Computed values

Ta3Nb3C2N4 in Cm by DFT-PBEsol (remark: doubtful: it includes the strain energy of another functional's geometry) => excess enthalpy over a mechanical mixture of Amm2 Ta3CN2 and Amm2 Nb3CN2 -0.774 meV atom⁻¹